{"formula": "a free-standing (112) film of 8 cation layers cut from tetragonal (P42/nmc) Hf0.5Zr0.5O2", "case": "indexed on a 3.6 × 3.6 × 5.2 Å cell, Hf and Zr in alternate planes, with 1 HF taken up on each face per 37 Å² cell", "xc": "HSE06 on r2SCAN+rVV10 geometries", "remark": "not checked against measurements", "bulk energy difference ΔE, parent phase minus monoclinic (P21/c) phase [meV per cation]": 124.8}
{"formula": "freestanding (112)-oriented tetragonal HfO₂ (P42/nmc) thin film with a thickness of 8 cation layers", "case": "indexed on a 3.6 × 3.6 × 5.2 Å cell, with 5 H2O taken up on each face per 36 Å² cell", "xc": "one-shot HSE06 on r2SCAN+rVV10 orbitals and geometries", "remark": "not checked against measurements", "bulk energy difference ΔE, parent phase minus monoclinic (P21/c) phase [meV per cation]": 155.5}